First-principles data

Within LDA, tetragonal Na₂HI (No. 123) (remark: doubtful) is found to have a m_e* of 0.32 mₑ.
tetragonal Fe₇Ir (No. 123) was studied in PET-OMat-S (machine-learned potential), where its compression modulus equals 147 GPa.
Within PBEsol, orthorhombic YNi₂Ga₂ (No. 70) is found to have a heat of formation of -0.56 eV/atom.
Within PBEsol, hexagonal Ba₂PdNiSb₂ (No. 187) (+2.4% equibiaxial strain in (0001)) is found to have a lattice constant a of 4.573 Å, a cell parameter along the c axis of 9.578 Å, a crystallographic density D_x of 6.540 g cm⁻³, an average nearest-neighbor distance of 2.947 Å, a distance from palladium to the closest atom in its first coordination shell of 2.640 Å and a maximum first-shell bond length around palladium of 2.640 Å.
ZrTi3Se8 (R-3m) was studied in HSE06+D3(BJ), where its calculated energy band gap equals 0.00 eV.
tetragonal MgHfRh₄Zn₂ (No. 107) was studied in OFR2, where its DOS near E_F (about ±0.4 eV) equals 0.367 states/eV per atom.
NbMoWReSe8 (Pmm2) was studied in LDA, where its heat of formation equals -0.61 eV/atom.
Within PBEsol, TiMn4Al (F-43m) (-3% biaxial strain in the (111) plane) is found to have a DOS near E_F (about ±0.2 eV) of 1.187 states/eV per atom, an energy relative to the unstrained structure of 27.41 meV atom⁻¹ and an avg. in-plane stress (+ = tension) of -12.50 GPa.
Within HSEsol, MgGa2Te4 (P-42m) is found to have a calculated direct gap E_g,dir of 1.345 eV and a 50th-percentile optical transition energy of 4.904 eV.
Within SevenNet-l3i5 (machine-learned potential), Ni7Ge3Si (P-6m2) (remark: without LO-TO splitting) is found to have a maximum zone-center phonon frequency (no LO-TO splitting) of 352 1/cm.
orthorhombic C₂N₂Te₃ (No. 62) was studied in r2SCAN+D3(BJ), where its VRH shear modulus G equals 6.67 GPa, its E_Hill equals 16.84 GPa and its ν_H equals 0.262.
Within PBEsol+DMFT, BaOsFeO6 (P-31m) is found to have a long-time d-shell moment in the paramagnet (maximum over sites) of 2.952 μ_B and a maximum short-time (τ = 0) d-shell moment of 3.206 μ_B.
triclinic Mo₂VTe₄ (No. 2) (constrained to the Ti₂VTe₄ lattice) was studied in PBEsol, where its average nearest-neighbor distance equals 2.692 Å and its avg. NN distance at the Mo site (6 neighbors) equals 2.789 Å.
Within HSE06+D3(BJ), triclinic C₁₂H₁₂Br₄CuN₂ (No. 2) (remark: doubtful: a missing or small moment may come from starting with too little spin, or none) is found to have a DOS near E_F (about ±0.4 eV) of 0.070 states/eV per atom.
orthorhombic titanium dinitride (No. 58) (constrained to the RuN₂ lattice) was studied in LDA, where its calculated energy band gap equals 0.00 eV.
tetragonal Be₂Cd₃SSe₄ (No. 119) was studied in HSE06, where its calculated energy band gap equals 2.04 eV.